Calculated properties

HSE06-D3(BJ)//r²SCAN+rVV10 run on α-cristobalite SiO2(101) with 4.9 single silanols per nm², reaction O-SiHCl2* + H2 → O-SiH2Cl* + HCl (co-reactant's ligand exchange; following O-H* + SiHCl3 → O-SiHCl2* + HCl; the grafted Si is bonded to one O of the surface), 1.63 nm² cell (remark: r2SCAN+rVV10 missed its lab check on barriers) finished: activation energy Ea measured from the adsorbed state = 2.05 eV, ΔE‡ relative to separated reactants = 1.97 eV, reverse energy barrier from the product state before desorption = 1.20 eV